According to r2SCAN, LiNb3O8 (C2/c) (at 300 K) has a frequency below which heat is carried (50%) of 61 cm-1 and a frequency below which heat is carried (90%) of 227 cm-1.
At the r²SCAN+rVV10 level, barium bromoiodide (Pnma, orthorhombic) (at 300 kelvin) shows a frequency below which heat is carried (50%) of 38 cm-1 and a frequency below which heat is carried (90%) of 81 cm-1.
At the r2SCAN level, IrScCaO6 (P-31c, trigonal) (at 600 kelvin) shows a frequency below which heat is carried (50%) of 56 cm-1 and a frequency below which heat is carried (90%) of 173 cm-1.
At the r2SCAN level, Li2NaAsO4 (Pmn2_1, orthorhombic) (at 300 kelvin) shows a frequency below which heat is carried (50%) of 66 cm-1 and a frequency below which heat is carried (90%) of 224 cm-1.